DFT results

PbCs$_{2}$Cl$_{2}$At$_{2}$ (I4/mmm), at 3 GPa / HSE12s (remark: without LO-TO splitting) / top zone-centre optical mode 180 cm⁻¹